Calculated properties

Q: What does PET-OMAD-S (machine-learned potential) give for Au3InGa2Sb2 (space group Pmm2)?
A: The cell volume per atom is 23.2 Å3/atom.